ωB97M-V/SMD//B3LYP-D4 with no outer waters run on aqueous [Bi(C6H4O2)(OH)(H2O)2], roughly square pyramidal, singlet, ligand bound by 2 phenolic O; ligand, in any protonation state: catecholate finished: intrinsic atomic orbital (IAO) charge of the Bi atom = 1.70 e, summed intrinsic-atomic-orbital charge over the catecholate ligand = -1.30 e, hydroxide ligand IAO charge = -0.58 e, mean IAO fragment charge per aquo ligand = 0.09 e, net atomic charge of the most positive H from IAO population analysis = 0.424 e